a Rb2AgVSe4(001) slab in Fddd was studied in r2SCAN+rVV10, where its surface energy γ equals 0.21 J/m^2. The (100) surface of CaSO4 in I41/amd was studied in r2SCAN, where its surface energy γ equals 0.39 J/m^2. Within r2SCAN, a Zr5Au3(112) slab in P4/mmm (remark: perhaps lowered by a distortion) is found to have a surface energy γ of 1.70 J/m^2. Within r2SCAN, the (20-1) surface of thortveitite (Sc2Si2O7) in C2/m is found to have a surface energy γ of 1.12 J/m^2. The (10-11) surface of La12Ag3InGe4S28 in P3 was studied in r2SCAN (remark: perhaps lowered by a distortion), where its surface energy γ equals 0.62 J/m^2. Within r2SCAN, the (001) surface of La27MgIr17 in P1 is found to have a surface energy γ of 0.75 J/m^2. a CuZn8Ta15N32(001) slab in C2 was studied in r2SCAN (remark: may be polar), where its surface energy γ equals 1.40 J/m^2. Within r2SCAN, a KSnAs(11-20) slab in P6_3mc is found to have a surface energy γ of 0.52 J/m^2. Within r2SCAN, a La5Si3(10-12) slab in P6_3/mcm is found to have a surface energy γ of 0.81 J/m^2. Within r2SCAN+rVV10, an ordered Mg0.2Cd0.8Se(210) slab in I-4 is found to have a surface energy γ of 0.51 J/m^2. Within r2SCAN+rVV10, a Cs2Sb3Te6(11-1) slab in C2/m is found to have a surface energy γ of 0.22 J/m^2. a KSrTbWO6(210) slab in F-43m was studied in r2SCAN, where its surface energy γ equals 1.25 J/m^2. Within r2SCAN, an ordered CaHg0.5Zn0.5S2(110) slab in I-42m is found to have a surface energy γ of 0.46 J/m^2. a monoclinic Ni4B3(11-1) slab (spin-paired calculation) was studied in RPBE, where its surface energy γ equals 1.69 J/m^2. a TiTaTc2(110) slab in Fm-3m was studied in r2SCAN, where its surface energy γ equals 2.96 J/m^2. Within r2SCAN, a Sc4SnN3(0001) slab in P6_3/mmc is found to have a surface energy γ of 1.99 J/m^2. The (121) surface of AgAlSnTe4 in I-4 was studied in r2SCAN+rVV10, where its surface energy γ equals 0.47 J/m^2. Within r2SCAN, a CaPtGe(101) slab in Pnma is found to have a surface energy γ of 0.79 J/m^2. an YTi2Ir2(001) slab in I4/mmm was studied in r2SCAN, where its surface energy γ equals 1.70 J/m^2. The (311) surface of AgIn5S8 in F-43m was studied in r2SCAN, where its surface energy γ equals 0.45 J/m^2. The (110) surface of Cd2SnGeN4 in Pmn21 was studied in r2SCAN, where its surface energy γ equals 1.31 J/m^2. Within r2SCAN, a TiGeSi(131) slab in Cmcm is found to have a surface energy γ of 1.43 J/m^2. a Cs2AgTaSe4(013) slab in Fddd was studied in r2SCAN, where its surface energy γ equals 0.17 J/m^2. Within r2SCAN+U, an orthorhombic Mn3V2O8(130) slab is found to have a surface energy γ of 0.73 J/m^2.